According to MACE-MPA-0 (machine-learned potential), Ag6 Al1 in R$\bar{3}$, No. 148 has an elastic constant C$_{44}$ of 19.35 GPa, a polycrystalline Poisson's ratio ν (Hill average) of 0.381, a polycrystalline longitudinal elastic wave velocity v$_{l}$ of 3.479 km/s, an aggregate shear-wave velocity V$_{S}$ of 1.527 km/s and a θ$_{D}$^el of 197.4 K. According to PET-OMat-S (machine-learned potential), Br1 Eu1 H1 in P4/nmm, No. 129 has an elastic constant C$_{44}$ of 23.07 GPa and a polycrystalline Poisson's ratio ν (Hill average) of 0.219.